[r2SCAN+rVV10] CrVP₂Se₈ (C2, #5), freestanding sheet, 1 monolayer: net spin moment = 0.42 μB per atom
[PBE+D3(BJ)] NbVAs₂Br₂ (Cm, #8), freestanding sheet, layer count 2: net spin moment = 0.21 μB per atom
[BLYP] CrTe (Fm-3m), (001) surface, 8.6 Å film: net spin moment = 2.00 μB per atom
[r2SCAN meta-GGA] KCrS2 (R-3m), (11-20) surface, 3.6 Å film: net spin moment = 0.75 μB per atom